Calculated properties

Within GGA-PBEsol, Pd8SbSe2 (C2/m) is found to have a formation energy of -0.28 eV/atom.
Within OFR2, a neutral Co-on-Hf antisite defect ($\mathrm{Co_{Hf}}$) (6-fold site) in Hf$_{3}$Co$_{4}$Si$_{4}$ (Immm, no. 71) (33-atom cell, from the pure elements) (remark: doubtful: it includes the strain energy of another functional's geometry) is found to have a formation energy of 3.15 eV.
Within GGA-PBEsol, substitutional S on the C site ($\mathrm{S_{C}}$) in Fe$_{2}$CoGaC (P2/m, no. 10) (1 in 6) is found to have a density of states within about 0.4 eV of the Fermi level of 0.950 states/eV per atom, a spin polarisation near the Fermi level of -30.00 %, a net spin moment of the cell of 12.73 μB and a largest spin moment on one atom of 1.419 μB.
Ni$_{2}$PtAgCu$_{4}$ (Pmm2, no. 25) was studied in HSE03, where its density of states within about 0.4 eV of the Fermi level equals 0.468 states/eV per atom and its energy of mixing from Ni3AgCu4 and Pt3AgCu4 in the Pmm2 structure equals 59.11 meV/atom.
Within DFT-LDA, substitutional As on the Se site ($\mathrm{As_{Se}}$) (site 1 of 3) in MoSSe (P3m1, no. 156) (8.33% As) (remark: doubtful: the moment doesn't fit the electron count, so bands are partly filled on this k-mesh) is found to have a net spin moment of the cell of 0.742 μB and a largest spin moment on one atom of 0.123 μB.
Ti2TaZn6 (P6/mmm) was studied in r2SCAN+SOC, where its formation energy equals -0.16 eV/atom.
A neutral Ru-on-W antisite in WMoRuRh (Pmmm) (32-atom cell, from the pure elements) was studied in SevenNet-0 (machine-learned potential), where its formation energy equals 0.17 eV.
Sr$_{2}$HfSnO$_{6}$(100) (I4/m, no. 87) (8.5 Å film) was studied in DFT-LDA (remark: doubtful: it includes the strain energy of another functional's geometry), where its surface energy equals 1.54 J/m2.
Within HSE, Mg substituting for Ti in Ti2GaC MAX phase (P63/mmc) (1 in 16) is found to have a substitution energy of 2.65 eV.
A (010) thin film of FeCoSi (about 7 Å thick) was studied in HSE (remark: doubtful), where its work function equals 4.46 eV.
Cr substituting for Mn in MnAl6 (Cmcm) (1 in 4) was studied in PBEsol+DMFT, where its largest lasting moment of a d shell in the paramagnet equals 0.361 μB and its largest instantaneous moment of a d shell equals 1.955 μB.
Within HSE, Ti substituting for V (site 1 of 2) in Ta3NbV2C6 (P4mm) (1 in 8) is found to have a density of states within about 0.4 eV of the Fermi level of 0.292 states/eV per atom.